DFT results

With PBEsol, we obtain for wz-GaN:Be,Hf with 16.7% Be and 16.7% Hf as percentages of all cation sites (stress-free, one quasi-random Ga32Be8Hf8N48 cell) (remark: not checked against measurements) a longitudinal sound speed along c at open circuit of 6.62 km/s. With r2SCAN+rVV10, we obtain for wz-GaN:Be,Hf with 4.17% Be and 4.17% Hf as percentages of all cation sites (stress-free, one quasi-random Ga44Be2Hf2N48 cell) (remark: not checked against measurements) a longitudinal sound speed along c at open circuit of 7.84 km/s. Calculations on wurtzite ZnS with Mg on 16.7% of the cation sites (stress-free, one quasi-random Zn40Mg8S48 cell) with r²SCAN (remark: not checked against measurements) yield a longitudinal sound speed along c at open circuit of 6.08 km/s. Calculations on wurtzite AlN with Sr on 25% of the cation sites and Sn on 25% of the cation sites (stress-free, one quasi-random Al24Sr12Sn12N48 cell) with HSE06 yield a longitudinal sound speed along c at open circuit of 6.83 km/s.